Calculated properties

single O vacancy near where HfO2 meets the Ga-terminated (001) face of GaAs, 5.7 Å into the amorphous HfO2 from interface 2, the lower cation-terminated (001) face of GaAs against HfO2, at a site bonded to 3 Hf; r2SCAN (remark: one site in one model; one charge is only metastable; not converged with the cell's size; the same calculation in HSE06 missed its lab check); E_t − E_v (+1/0), GaAs: 2.65 eV
H interstitial near the interface of pseudomorphic In0.5Ga0.5P with GaAs(001), 5.3 Å into In0.5Ga0.5P off interface 1, relaxed to 1 P bond(s) at charge +1 and to 1 Ga bond(s) at charge -1; TASK (remark: one site in one model; a metastable level in HSE06; its depth differs with its charge; the same calculation in HSE06 missed its lab check); E_t − E_v (+1/0), GaAs: 1.20 eV; E_t − E_v (0/-1), GaAs: 0.38 eV
gallium vacancy near the interface of an Al2O3 layer on the Ga-terminated GaAs(001) surface, 9.0 Å into the GaAs from interface 2, the lower cation-terminated (001) face of GaAs against Al2O3, at a site bonded to 4 As; HISS (remark: one site in one model; a metastable level in HSE06; the same calculation in HSE06 missed its lab check); E_t − E_v (-1/-2), GaAs: 0.59 eV
As vacancy near the interface of pseudomorphic Al0.25Ga0.75As on GaAs(001), distance into Al0.25Ga0.75As from interface 1: 5.0 Å, first coordination shell of 1 Al and 3 Ga; HISS (remark: one site in one model; a metastable level in HSE06; the defect moves or rebonds away from this site; includes a wider rearrangement of the stack; not converged with the cell's size; the same calculation in HSE06 missed its lab check); E_t − E_v (-2/-3), GaAs: 0.93 eV